With RPBE, we obtain for In(OH)3 [R3c] (compare: structure) a GGA-RPBE atomic volume of 10.48 Å^3/atom and a RPBE enthalpy of formation ΔH_f at 0 K of -1.076 eV atom⁻¹. When In(OH)3 (Im-3) is measured, the formation enthalpy is -1.33 eV/atom (298 K).

Calculations on Co2LuB6 [Immm, No. 71] (compare: mixture) with RPBE yield a GGA-RPBE atomic volume of 8.88 Å^3/atom and a RPBE enthalpy of formation ΔH_f at 0 K of -0.427 eV atom⁻¹.